HSE06 predicts that Ti3V2MoB12 (space group P6/mmm, No. 191) has an elastic shear modulus μ at the HSE06 level of 266 GPa and a Young's modulus E from the HSE06 hybrid functional of 614 GPa.